Experimentally, LiCl (Fm-3m) has a band gap of 9.5 eV (approximate, exciton absorption not clearly separated, optical absorption). We ran GW (G0W0 from PBE) on rock-salt lithium chloride and found that its calculated electronic band gap is 9.14 eV.